{"formula": "a free-standing (-201) film of 6 cation layers cut from θ (C2/m) Al2O3", "case": "indexed on a 11.8 × 2.9 × 5.6 Å cell, bare", "xc": "r2SCAN+rVV10", "remark": "not checked against measurements; the k-mesh can miss a band edge", "energy from the valence band maximum to the vacuum level (average of both surfaces) [eV]": 7.94, "E_ea averaged over the two sides [eV]": 2.85, "calculated E_g (counting any surface states) [eV]": 5.08}
{"formula": "the gas-phase abstraction MoO2Cl2 + CH3 → MoO2Cl + CH3Cl", "xc": "transition-state theory with Eckart tunneling on CCSD(T)//ωB97X-D3(BJ)", "remark": "not checked against measurements; its basis overbinds saddles with such heavy atoms, so the barrier is probably too low", "log10 k_HPL at 100 °C (k in cm³/molecule/s)": -22.9, "log10 k_HPL at 200 °C (k in cm³/molecule/s)": -20.8, "log10 k_HPL at 300 °C (k in cm³/molecule/s)": -19.4, "log10 k_HPL at 400 °C (k in cm³/molecule/s)": -18.5}
{"formula": "a shorted capacitor of polar (Pca21) HfO2 (001) between N-ended TaN(111) electrodes", "case": "8 cation planes thick, rock-salt TaN strained to fit the film, abrupt single-domain model, polarization counted from cubic fluorite", "xc": "r2SCAN+rVV10", "remark": "not checked against measurements; an electrode reconstructed", "out-of-plane internal field E_int in the film (positive if parallel to the polarization) [MV/cm]": 8.7}
{"formula": "α-cristobalite SiO2(101) with 4.9 single silanols per nm²", "case": "C atom (in C12H31MoN4; bonded to N and 3 C; C-N 1.48 Å, C-C 1.52 to 1.53 Å) of the adsorbed product of the step O-H* + Mo(NtBu)2(NMe2)2 → O-Mo(NtBu)(NHtBu)(NMe2)2*, coverage 0.61 per nm²", "xc": "r2SCAN on r2SCAN+rVV10 geometries", "remark": "the product may have lower forms", "Bader atomic charge q(C) in the electronic ground state [e]": 0.39, "net Bader charge of the core-ionized carbon atom, core-hole charge included [e]": -0.71, "gain in QTAIM electron population of the adsorbate due to the core hole (exaggerates the charge transfer)": 0.08}
{"formula": "AP-stacked bilayer HfS2 along the sliding path from AbC AcB to AbC BaC", "case": "under a vertical pressure of 2 GPa, sites lettered from the bottom, anions in capitals", "xc": "DFT-LDA", "remark": "not checked against measurements", "unit-cell parameter frozen at the single-layer value [Å]": 3.564, "change in electrostatic potential difference across the slab (vacuum above minus vacuum below) [mV]": -144.4, "2D switchable OOP polarization (half the absolute change in dipole moment per area) [pC/m]": 0.639, "interlayer sliding barrier [meV per unit cell]": 21.17, "sliding barrier per area ΔE/A [meV/Å²]": 1.924, "peak shear stress between the layers [MPa]": 471}
{"formula": "nickel", "sg": "Fm-3m, cubic", "case": "interstitial C diffusion, ferromagnetic, under 1 bar each of CH4 and H2, as if the solution stayed dilute and no compound formed", "xc": "RPBE + harmonic transition-state theory", "remark": "this method missed its lab check on diffusivities", "log10 permeability in atoms/(m·s) at 100 °C": -16.0, "log10 permeability in atoms/(m·s) at 400 °C": 3.9, "log10 permeability in atoms/(m·s) at 800 °C": 13.4}
{"formula": "monocation [Cu(NH2OH)2(H2O)]⁺ in water solution", "case": "T-shaped, singlet, ligand bound by 2 amine N, protonated at O on N ×2; ligand, in any protonation state: hydroxylamine", "xc": "B3LYP-D4/C-PCM with no outer waters", "highest harmonic frequency [cm⁻¹]": 3842}
{"formula": "isolated neutral Be–Al atom pair", "case": "lowest electronic state found, relative to the separate atoms", "xc": "scalar-relativistic r2SCAN", "remark": "not checked against measurements", "E_int at R = 2 Å [eV]": -0.394, "E_int at R = 2.2 Å [eV]": -0.848}
{"formula": "oxygen vacancy near the SiO2/GaN(1-100) interface", "case": "4.3 Å into the amorphous SiO2 from interface 2, at a site bonded to 2 Si, Fermi level at the VBM of GaN, against O2 molecules", "xc": "HSE06 hybrid DFT", "remark": "one site in one model; not converged with the cell's size; not checked against measurements", "formation energy, charge state +2 [eV]": 0.59}
{"formula": "wurtzite GaN", "sg": "P63mc", "case": "vacancy of N, charge +2, spin 1/2, about C3v symmetry, nucleus: Ga with 3 N at 1.88 Å, 3.58 Å from the atom with the most spin", "xc": "PBEsol on HSE06 geometries", "remark": "this charge is never the stable one; rough, as it's sensitive to the k-mesh; the isotropic part lacks core polarization", "⁶⁹Ga isotropic hyperfine coupling [MHz]": 12.0, "b(⁶⁹Ga) (axial hf term, A∥ = a + 2b) [MHz]": 18.0}
{"formula": "amorphous InGaZnO4 of low density (5.24 g/cm³)", "case": "O atom (bonded to 2 Ga and 1 Zn; 2.96 Å from the defect) at an O vacancy holding one H (charge -1; as H on metal; the missing O was bonded to 1 In, 1 Ga and 1 Zn; nearest metals Zn at 1.6 Å, Ga at 2.1 Å, In at 2.7 Å, In at 3.6 Å and In at 3.7 Å)", "xc": "HSE06 on r2SCAN geometries", "remark": "such values missed their lab check; a learned potential made the glass; metals trap two of the electrons, and in HSE06 such forms are almost never as stable as charge +1; includes a lasting rearrangement of the glass", "C_Q(¹⁷O) [MHz]": 5.93}
{"formula": "Ru(EtCp)2 adsorbed on Ge(100)-(2×1), with one H on each dimer atom", "case": "coverage 0.78 per nm², intact", "xc": "r2SCAN+rVV10", "net Bader charge of the adsorbate [e]": -0.02, "E_vac(after adsorption) − E_vac(before adsorption) [eV]": -0.21}